{"formula": "Ta2PdSe6", "sg": "C2/m, monoclinic", "case": "neutral Ta(Pd), 45-atom cell, from the pure elements", "xc": "hybrid DFT (HSE06)", "remark": "doubtful: it includes the strain energy of another functional's geometry", "E_form [eV]": 1.18}
{"formula": "Hf3Se2", "sg": "I4/mmm, tetragonal", "case": "free-standing 2D crystal, 2 layers", "xc": "HSE06+D3(BJ)", "theoretical E_g [eV]": 0.00}
{"formula": "FeIrB", "sg": "Fdd2, orthorhombic", "case": "(100) surface, 8.4 Å film", "xc": "r²SCAN+rVV10", "remark": "doubtful: it includes the strain energy of another functional's geometry", "specific surface energy [J/m2]": 2.55}
{"formula": "NiPt3Ge2", "sg": "Pmc21, orthorhombic", "xc": "PBEsol+DMFT", "theoretical E_g [eV]": 0.00}
{"formula": "DyFeSi", "sg": "P4/nmm, tetragonal", "xc": "PBEsol+DMFT", "maximum PM-phase persistent d-shell moment [Bohr magnetons]": 0.314, "largest instantaneous d-shell magnetic moment [Bohr magnetons]": 1.703, "mass enhancement m*/m": 1.274}
{"formula": "Rb2PdH4", "sg": "P42/mnm, tetragonal", "case": "(100) surface, 14.5 Å film", "xc": "WC", "VBM depth below vacuum [eV]": 4.36}
{"formula": "Mg2LaSnGe", "sg": "I4mm, tetragonal", "xc": "PET-MAD-S 1.6 (machine-learned potential)", "single-crystal elastic constant C44 [GPa]": 25.17, "ν (Hill average)": 0.281, "longitudinal wave speed c_L in a polycrystal [km s⁻¹]": 4.502, "polycrystalline transverse sound velocity [km s⁻¹]": 2.486, "Debye temperature (elastic) [K]": 284.4}
{"formula": "NiTeS2", "sg": "R-3m", "xc": "PBEsol+DMFT", "maximum PM-phase persistent d-shell moment [Bohr magnetons]": 0.355, "largest instantaneous d-shell magnetic moment [Bohr magnetons]": 1.151}
{"formula": "Ti2Pt3S5Se5", "sg": "P3m1, trigonal", "case": "neutral v(S) (site 2 of 5), 45-atom cell, from the pure elements", "xc": "PET-OMat-S (machine-learned potential)", "remark": "doubtful: it includes the strain energy of another functional's geometry", "E_form [eV]": 1.34}
{"formula": "HfTaS2Te2", "sg": "P3m1, trigonal", "case": "neutral v(Hf), 24-atom cell", "xc": "HSE06+D3(BJ)", "N(E) within ~0.4 eV of E_F [states/eV per atom]": 0.432}
{"formula": "La6In2C", "sg": "Fm-3m, cubic", "case": "Cd(In), 1 in 8", "xc": "hybrid DFT (HSE06)", "remark": "doubtful: the cells may differ in a second way, such as a distortion that only some of them made, so their differences needn't come from the stated change", "N(E) within ~0.4 eV of E_F [states/eV per atom]": 0.765}
{"formula": "Ga4Se3S", "sg": "P-6m2, hexagonal", "case": "neutral v(Se) (site 1 of 3), 48-atom cell, from the pure elements", "xc": "HSE06+D3(BJ)", "remark": "doubtful: it includes the strain energy of another functional's geometry", "E_form [eV]": 3.31}
{"formula": "MgPtPdGe", "sg": "F-43m, cubic", "case": "neutral v(Ge), 32-atom cell", "xc": "DFT (r2SCAN)", "average outward breathing displacement of the defect's nearest neighbours [Å]": 0.128, "largest displacement of a host atom [Å]": 0.143}
{"formula": "Al5P2AsSb2", "sg": "Imm2", "xc": "PET-OMAD-S (machine-learned potential)", "remark": "without LO-TO splitting", "highest optical phonon frequency at Γ [cm^-1]": 417}
{"formula": "ZrTi2Sn2S10", "sg": "P3m1, trigonal", "xc": "PBEsol+DMFT", "maximum PM-phase persistent d-shell moment [Bohr magnetons]": 0.040, "largest instantaneous d-shell magnetic moment [Bohr magnetons]": 1.422}
{"formula": "BaSrPdAg", "sg": "C2, monoclinic", "xc": "PET-OMat-S (machine-learned potential)", "bulk modulus B_0 [GPa]": 27}
{"formula": "Zn4Se3Te", "sg": "I-42m, tetragonal", "xc": "DFT (PBEsol)", "heat of formation [eV per atom]": -0.59}
{"formula": "CaRuSn", "sg": "P4/nmm, tetragonal", "case": "(100) surface, 6.8 Å film", "xc": "hybrid DFT (HSE06)", "remark": "doubtful: it includes the strain energy of another functional's geometry", "specific surface energy [J/m2]": 1.28}
{"formula": "Zr6ON", "sg": "P312, trigonal", "xc": "DFT (r2SCAN)", "N(E) within ~0.4 eV of E_F [states/eV per atom]": 0.621, "ΔE_mix vs. P-31c Zr3O and P-31c Zr3N [meV atom⁻¹]": -2.909}
{"formula": "YMnFeGe2", "case": "slab model of the (100) surface, about 8 Å thick, with Cr for the outermost Mn", "xc": "DFT (PBEsol)", "N(E) within ~0.2 eV of E_F [states/eV per atom]": 0.705, "DOS spin polarization near E_F [%]": -27.64, "largest atomic spin magnetic moment [Bohr magnetons]": 2.667}
{"formula": "SmAsTe", "sg": "Pnma, orthorhombic", "case": "(010) surface, 8.1 Å film", "xc": "DFT (PBEsol)", "theoretical E_g [eV]": 0.00}
{"formula": "InTaO4", "sg": "Pnc2", "case": "neutral Ta-on-In antisite, 24-atom cell", "xc": "DFT (r2SCAN)", "remark": "doubtful", "largest atomic spin magnetic moment [Bohr magnetons]": 0.459}
{"formula": "Cd2SnGeAs4", "sg": "I-42m, tetragonal", "case": "(100) surface, 5.9 Å film", "xc": "DFT (r2SCAN)", "mean nearest-neighbor separation [Å]": 2.544, "vertical distance between the film's topmost and bottommost nuclei [Å]": 5.859, "minimum nearest-neighbour distance [Å]": 2.452}
{"formula": "NiAu5", "sg": "C2/m, monoclinic", "case": "(100) surface, 17.5 Å film", "xc": "DFT (r2SCAN)", "workfunction [eV]": 5.05}